DFT results

Task: estimate the r²SCAN shifted to the HSE06 gap result for Na5SnP3 (P21/c).
Answer: calculated absorption threshold measured from the band-gap energy 0.12 eV, energy at which direct absorption first reaches 10 per micrometre 2.26 eV, α$_{direct}$ at λ = 589 nm 6.1 per μm and ideal solar conversion efficiency of a 0.5 micron thick PV cell without phonon-assisted absorption 24.8 %